crystal	space group	case	theory	result
cubic double perovskite Ba2ScTaO6	-	temperature: 300	r2SCAN	largest eigenvalue of κ_lat (r2SCAN, phonon BTE, T = 300 K) 7.53 W m⁻¹ K⁻¹; isotopically pure average lattice thermal conductivity at room temperature (r2SCAN, BTE) 7.56 W m⁻¹ K⁻¹; Γ_4ph/Γ_total of heat-carrying phonons at room temperature (r2SCAN, BTE) 8 %; Λ50 at room temperature (phonon BTE, r2SCAN) 23.0 nm
ThNF	R-3m, no. 166	temperature: 300	r2SCAN	largest eigenvalue of κ_lat (r2SCAN, phonon BTE, T = 300 K) 10.32 W m⁻¹ K⁻¹; lowest directional κL at room temperature (r2SCAN) 4.70 W m⁻¹ K⁻¹; κph anisotropy (most conductive over least conductive direction) at room temperature in r2SCAN 2.2; isotopically pure average lattice thermal conductivity at room temperature (r2SCAN, BTE) 8.44 W m⁻¹ K⁻¹; r2SCAN average phonon linewidth-to-frequency ratio at room temperature 1.6 %; wave-like tunneling fraction of the lattice thermal conductivity at room temperature from the Boltzmann transport equation with r2SCAN 2 %
NaI	P63/mmc	temperature: 300	r2SCAN+rVV10	largest eigenvalue of κ_lat (r2SCAN, phonon BTE, T = 300 K) 1.37 W m⁻¹ K⁻¹; minimum principal component of κph(300 K) from the BTE at the r²SCAN level 1.20 W m⁻¹ K⁻¹; lattice thermal conductivity anisotropy ratio κ_max/κ_min at room temperature (BTE, r2SCAN) 1.14; isotopically pure average lattice thermal conductivity at room temperature (r2SCAN, BTE) 1.26 W m⁻¹ K⁻¹; mean ratio of phonon line width to phonon frequency at room temperature (DFT-BTE, r2SCAN) 7.1 %; wave-like tunneling fraction of the lattice thermal conductivity at room temperature from the Boltzmann transport equation with r2SCAN 6 %
LaZnPO	P4/nmm, no. 129	temperature: 300	r2SCAN	largest eigenvalue of κ_lat (r2SCAN, phonon BTE, T = 300 K) 9.84 W m⁻¹ K⁻¹; lowest directional κL at room temperature (r2SCAN) 3.40 W m⁻¹ K⁻¹; κph anisotropy (most conductive over least conductive direction) at room temperature in r2SCAN 2.9; isotopically pure average lattice thermal conductivity at room temperature (r2SCAN, BTE) 7.80 W m⁻¹ K⁻¹; r2SCAN average phonon linewidth-to-frequency ratio at room temperature 2.0 %; wave-like tunneling fraction of the lattice thermal conductivity at room temperature from the Boltzmann transport equation with r2SCAN 2 %